Simulation summary

Formula & Space group & Case & Functional & Result \\
\hline
silicon carbide (SiC) & P6₃mc, No. 186 & primary knock-on silicon atom, 4H polytype, on one of the polytype's inequivalent sites, bonded to 4 C, 192-atom cell at 0 K, kicked about 3° off the line of one of its bonds, towards that neighbour, 3° from pointing at a bonded neighbour, 109° from the c axis, on a line that passes 0.1 Å from the C atom 1.9 Å ahead, one trajectory after a recoil of 22.6 eV & r²SCAN molecular dynamics & number of vacant C sites left 0.00; number of vacant Si sites left 0.00; number of atoms left out of place (interstitial, shifted or on another element's site) 1; number of atoms that took a like atom's site 1; final distance of the struck atom from its site 0.2 Å \\
carbon (C) & Fd3̄m, No. 227 & primary knock-on carbon atom, bonded to 4 C, 184-atom cell at 0 K, kicked along [-0.04 -0.73 1], 35° from pointing at a bonded neighbour, on a line that passes 0.4 Å from the C atom 2.5 Å ahead, one trajectory after a recoil of 61.6 eV & r²SCAN molecular dynamics & number of vacant C sites left 1; number of atoms left out of place (interstitial, shifted or on another element's site) 2; number of atoms that took a like atom's site 2; final distance of the struck atom from its site 2.9 Å \\